Calculated properties

Formula	System	Functional	Result
Cl-terminated α-cristobalite SiO2(101) (4.9 Cl nm⁻²)	etch step (*O)3SiCl + HCl(g) → (*O)2SiCl2 + *OH (HCl breaking the Si-O back bond), 1.63 nm² cell	r2SCAN+rVV10	equilibrium length of the product's new Si-Cl bond 2.04 Å; equilibrium length of the product's new O-H bond 0.96 Å
NH2/NH-terminated β-Si3N4(10-10) (4.5 NH2/nm², 4.5 NH/nm²)	etch step (*N)3SiF + HCl(g) → (*N)2SiClF + *NH (HCl breaking the Si-N back bond), 1.32 nm² cell	r2SCAN+rVV10	equilibrium length of the product's new Si-Cl bond 2.09 Å; equilibrium length of the product's new N-H bond 1.02 Å